1. bare Mo(110) slab, surface Mo atom (bonded to 10 Mo, and to Cl of the adsorbate; 0.1 Å above the adsorbate-free surface's top heavy atom; one of 8 alike) beside the adsorbed product of the step TiCl2* → TiCl* + Cl* (earlier: TiCl4 dissociates at its bond to Cl, then the fragment gives Cl to the face), adsorbed at a surface density of 0.89 × 10¹⁴ per cm²: PBEsol ΔSCF on r²SCAN+rVV10 geometries (remark: its lab check passed, but had no case like this; the product may have lower forms) core-level Mo 3d5/2 binding energy (from the Fermi level, calibrated to one measured line) 227.76 eV, core-level Mo 3d5/2 binding-energy shift (relative to the substrate's own line) -0.13 eV
2. an extra Mo atom in amorphous TaN, relaxed from the largest voids, mean over sites: RPBE on r²SCAN geometries (remark: not checked against measurements; a learned potential made the glass; the glass settled further at some sites) solution energy (against bulk Mo) 0.99 eV
3. Ru(0001)-(2×2) with 0.25 ML of O in hcp sites, O atom (in CH3O3S; bonded to S, and to Ru of the surface; one of 3 alike) of reacted MeSO3H (split into CH3O3S (on Ru) and H (on O)), adsorbed at a surface density of 0.99 × 10¹⁴ per cm²: r²SCAN ΔSCF on r²SCAN+rVV10 geometries (remark: not checked against measurements; other products may be lower) core-level O 1s binding-energy shift (relative to O bonded to S in gaseous MeSO3H, after adding the adsorbate-free surface's work function) -0.99 eV, initial-state part of the O 1s shift (relative to O bonded to S in gaseous MeSO3H, after adding the adsorbate-free surface's work function) 1.82 eV, final-state (screening) part of the O 1s shift (relative to O bonded to S in gaseous MeSO3H, after adding the adsorbate-free surface's work function) -2.81 eV
4. aqueous [WO(C3H4O3)(OH)2(H2O)], distorted octahedral, singlet, ligand bound by 1 alcohol O and 1 carboxyl O; ligand, in any protonation state: L-lactate: ωB97M-V/SMD//B3LYP-D4 with no outer waters HOMO energy -10.301 eV, LUMO energy (may be a diffuse state) -0.034 eV, continuum solvation energy -151.7 kJ/mol, dipole moment 12.69 D
5. aluminum oxide [R-3c], corundum prototype, stretched to equal strain along both in-plane axes of (0001), perpendicular strain optimized: r2SCAN meta-GGA volume change (at 0.8% biaxial strain) 1.2 %, volume change (at 2% biaxial strain) 3.1 %, volume change (at 4% biaxial strain) 6.2 %, volume change (at 6% biaxial strain) 9.4 %, volume change (at 8% biaxial strain) 12.7 %, volume change (at 10% biaxial strain) 16.0 %
6. GeSi3 [P-4m2], substitutional Rh on the Ge site (RhGe), alloy with an ordered atomic arrangement: DD-RSH-CAM (remark: this method missed its lab check on levels) zero phonon line (electron capture at charge +1) 0.47 eV, relaxation energy (electron capture at charge +1) 0.13 eV, mean phonon energy (electron capture at charge +1) 30 meV, lower bound on the Huang Rhys factor (electron capture at charge +1) 4.3, classical barrier to nonradiative capture (electron capture at charge +1) 0.22 eV, emission peak if radiative (electron capture at charge +1) 0.34 eV
7. ScAl [Pm-3m], F_i migration, HF and H2 partial pressures of 1 bar each, dilute-solution approximation, compound formation neglected: r²SCAN + harmonic transition-state theory (remark: not checked against measurements; beyond the dilute limit, so only a formal value) log10 of the permeability in atoms/(m s) (100 °C) 8.5, log10 of the permeability in atoms/(m s) (400 °C) 12.8
8. (0001)-oriented wurtzite AlN between short-circuited titanium-terminated TiN(111) electrodes, single-domain film of 8 cation layers, sharp interfaces, rocksalt TiN electrodes strained to the film lattice: self-consistent HSE06 on r²SCAN+rVV10 geometries (remark: not checked against measurements; sensitive to spin; a hybrid is unreliable in the metal) out-of-plane electric field in the film (negative if it opposes the polarization) 2.1 MV/cm